Simulation summary

1. Ba3InGa4 (C2/m): r²SCAN L* value 75, color coordinate a* 1, CIE b* 4, metric chroma C*ab 4
2. Y5RhAu2 (Pbam): r²SCAN formation enthalpy -0.74 eV atom⁻¹
3. V3Cr2Pd (P4/mmm): r²SCAN wavelength of the reflectance dip 580 nm, reflectance at the dip 53 %
4. Rb3FeF6 (Fm-3m): r2SCAN+U average QTAIM charge of Rb 0.91 e, average QTAIM charge of Fe 2.13 e, average QTAIM charge of F -0.81 e
5. SrSiN2 (Pna21): r²SCAN main component Vzz of the EFG tensor at Sr 5.46 ×10²¹ V/m², asymmetry parameter of the electric field gradient at Sr 0.54, Sr quadrupolar coupling constant CQ (absolute value) 40.3 MHz, highest zero-field quadrupole resonance frequency of the Sr nuclei 6.55 MHz, main component Vzz of the EFG tensor at Si 0.66 ×10²¹ V/m², asymmetry parameter of the electric field gradient at Si 0.83
6. Ti2PdPt (Cmmm): r²SCAN density of states at the Fermi level with spin-orbit coupling 0.72 per eV per atom
7. Ti9W4Co (P63/mmc): r²SCAN ħω_p (intraband, unscreened) 2.01 eV, minimum unscreened plasma energy over polarizations 1.63 eV, lowest volume plasmon energy Ep 19.89 eV, fraction of incident sunlight absorbed by an opaque specimen 39 %, daylight transmission at 10 nm thickness 17 %, hyperbolic bandwidth 0.00 eV
8. AuAsTe (P-1): r2SCAN+rVV10 incompressibility 35 GPa